Calculations on Se2TaTe2Y (P-6m2) with r2SCAN+SOC (remark: doubtful: it includes the strain energy of another functional's geometry) yield an E_f of -0.85 eV atom⁻¹.